Calculated properties

## single Cu adatom on Ta(110) with 0.25 ML Cr substituted into the top layer
transition-state theory on RPBE with PBEsol's prefactor results
remark: not checked against measurements; the added element's arrangement is assumed
hopping rate per path in the easiest direction at 25 °C: 7600 s⁻¹
hopping rate per path in the easiest direction at 100 °C: 370000 s⁻¹
hopping rate per path in the easiest direction at 250 °C: 3.2e+07 s⁻¹
hopping rate per path in the easiest direction at 400 °C: 3.7e+08 s⁻¹

## H-terminated Si(100)-(2×1), one H per dimer atom, etch step I(g) → I (on its neighbour Si and a further Si), with the surface's Si-Si parted (the first reaction of I• near the Si-Si back bond of (*Si)2(*SiH)SiI), in-plane supercell area: 1.18 nm2
HSE06-D3(BJ)//r²SCAN+rVV10 with a ωB97M-V cluster correction results
remark: r2SCAN+rVV10 missed its lab check on barriers; a barrierless path may exist; a lower path may exist; another bond may react more easily; semilocal DFT tends to lower or remove radicals' barriers; the saddle may be that of another motion; without the halogen atom's spin-orbit coupling
apparent activation barrier relative to the separated reactants: -0.01 eV